First-principles data

## SiO2/Si(001), Si dangling bond (backed by three Si, a model of the Pb1 centre) with B in place of the Si near the interface, 0.7 angstroms inside the silicon from interface 2
HISS results
remark: one site in one model; not checked against measurements
passivation reaction energy (negative if exothermic) exchanging atoms with α-rhombohedral B and Si (Fermi level at mid-gap of Si): 0.57 eV